Simulation summary

1. hydroxylated monoclinic HfO2(001), with 7.6 bridging OH per nm², surface Hf atom (bonded to 6 O, and to O of the adsorbate; 1.1 Å below the adsorbate-free surface's top heavy atom) beside the adsorbed product of the step O-HfCl3* + H2O → O-HfCl2(OH)* + HCl (earlier: HfCl4 binds at O-H and loses Cl as HCl), coverage 0.95 per nm²: PBEsol ΔSCF on r2SCAN+rVV10 geometries (remark: its lab check passed, but had no case like this; the product may have lower forms; less sure for a transition metal in a compound) Hf 4f7/2 chemical shift referenced to the substrate's own Hf 4f7/2 line 0.23 eV